DFT results

| crystal | space group | case | method | remark | result |
|---|---|---|---|---|---|
| Ge3IrLa | I4mm | valence-band holes | r²SCAN with spin–orbit coupling | The undoped crystal's own electrons and holes change the coefficient by 10 μV/K or more up to 10²¹ per cm³ at 300 K, up to 10²¹ at 600 K and up to 10²¹ at 900 K, and the second set's often at heavier doping and lower temperature too. Those values hang on the overlap, and on giving electrons and holes the same relaxation time. HSE06 gives these bands no gap | Seebeck coefficient S at T = 900 K and doping concentration 1e+18 cm⁻³ 4 uV/K; Seebeck coefficient S at T = 900 K and doping concentration 1e+19 cm⁻³ 4 uV/K; Seebeck coefficient S at T = 900 K and doping concentration 1e+20 cm⁻³ 5 uV/K; Seebeck coefficient S at T = 900 K and doping concentration 1e+21 cm⁻³ 5 uV/K |
| AgLa2OP2 | C2/m | at 300 K | r²SCAN | - | single-grain lattice thermal conductivity κ_l (a axis, 100 nm grain) 1.2 W/mK; intragranular κ_lat along the b axis (grain size 100 nm) 3.2 W/mK; intragrain lattice thermal conductivity along c for a grain size of 100 nm 1.5 W/mK |
| AgBi2ClSe3 | P2_1/m | valence-band holes | r²SCAN with spin–orbit coupling | The undoped crystal's own electrons and holes change the coefficient by 10 μV/K or more up to 10¹⁸ per cm³ at 600 K and up to 10¹⁹ at 900 K, and the second set's often at heavier doping and lower temperature too. Those values hang on the gap, and on giving electrons and holes the same relaxation time. r2SCAN usually makes a gap too narrow. HSE06 gives these bands a gap of 0.81 eV | (S²σ/τ)_max at T = 300 K 34 ×10¹⁰ W/(m K² s); (S²σ/τ)_max at T = 600 K 68 ×10¹⁰ W/(m K² s); (S²σ/τ)_max at T = 900 K 91 ×10¹⁰ W/(m K² s) |
| Cu2CdSiTe2S2 | C2 | electrons | HSE06 with spin–orbit coupling | - | (S²σ/τ)_max at T = 300 K 4.3 ×10¹⁰ W/(m K² s); (S²σ/τ)_max at T = 600 K 15 ×10¹⁰ W/(m K² s); (S²σ/τ)_max at T = 900 K 30 ×10¹⁰ W/(m K² s) |
| Be2MgS3 | Cc | valence-band holes | r²SCAN with spin–orbit coupling | - | (S²σ/τ)_max at T = 300 K 17 ×10¹⁰ W/(m K² s); (S²σ/τ)_max at T = 600 K 43 ×10¹⁰ W/(m K² s); (S²σ/τ)_max at T = 900 K 62 ×10¹⁰ W/(m K² s) |
| O7Ru2Y2 | Fd-3m | Ru(3d5/2) photoemission peak | HSE | - | binding energy relative to the valence band maximum 279.64 eV |
| BaCaOSb2Sr2 | I4mm | n-type conduction | r²SCAN with spin–orbit coupling | - | Seebeck coefficient S at T = 900 K and doping concentration 1e+18 cm⁻³ -496 uV/K; Seebeck coefficient S at T = 900 K and doping concentration 1e+19 cm⁻³ -304 uV/K; Seebeck coefficient S at T = 900 K and doping concentration 1e+20 cm⁻³ -134 uV/K |
| delta-TaN | Fm-3m | Ta 4f core level, reference: tantalum, in space group 229 | r²SCAN | - | E_B referred to the Fermi level 23.94 eV; shift in binding energy 2.34 eV; core-level shift excluding final-state screening 2.55 eV; core-hole screening contribution to the binding energy shift -0.21 eV |
| AlCaHSi | P3m1 | - | r²SCAN | - | highest electromechanical coupling k² in the thickness-shear mode 5.8 %; max. e31,f (clamped film) 0.61 C/m²; energy-harvesting figure of merit FOM_max 2.0 GPa |
| Co3F6O6Sb4 | R3 | at 300 K | r²SCAN+U | - | phonon thermal conductivity along the a axis 1.4 W/mK; lattice thermal conductivity along the b axis 1.4 W/mK; κ_L along c 1.5 W/mK |
| CuKNd2S4 | Cmcm | at 300 K | r²SCAN | - | phonon thermal conductivity along the a axis 2.9 W/mK; lattice thermal conductivity along the b axis 1.5 W/mK; κ_L along c 1.8 W/mK |
| AlCaF5 | P2_1/c | - | r²SCAN | - | vibrational Helmholtz free energy at 50 K 60 meV atom⁻¹; vibrational Helmholtz free energy at 100 K 59 meV atom⁻¹; vibrational Helmholtz free energy at 200 K 49 meV atom⁻¹; vibrational Helmholtz free energy at 298 K 31 meV atom⁻¹; vibrational Helmholtz free energy at 600 K -61 meV atom⁻¹; vibrational Helmholtz free energy at 1000 K -239 meV atom⁻¹ |
| La(CN2)F | Cmcm | holes | HSE06 with spin–orbit coupling | - | Seebeck coefficient S at T = 300 K and doping concentration 1e+18 cm⁻³ 490 uV/K; Seebeck coefficient S at T = 300 K and doping concentration 1e+19 cm⁻³ 294 uV/K; Seebeck coefficient S at T = 300 K and doping concentration 1e+20 cm⁻³ 122 uV/K; Seebeck coefficient S at T = 300 K and doping concentration 1e+21 cm⁻³ 33 uV/K |
| Cu2HgSiSe4 | Pmn21 | - | r²SCAN | - | thermal expansion contribution to the band gap temperature coefficient at 300 K -0.09 meV/K; lattice expansion contribution to the zero-point renormalization of the band gap -15 meV; implicit (lattice dilation) shift of E_g at 300 K from its static-lattice value -33 meV |
| KN3Si2 | Cmc2_1 | - | r²SCAN | - | first moment of the normalized potassium partial phonon density of states 210 cm^-1; first moment of the normalized silicon partial phonon density of states 523 cm^-1; first moment of the normalized nitrogen partial phonon density of states 625 cm^-1 |
| Ag2F8NiRh | P2/m | at 300 K | r²SCAN+U | - | ω at 50% κ_ph accumulation (100 nm grains) 52 cm^-1; ω at 90% κ_ph accumulation (100 nm grains) 236 cm^-1 |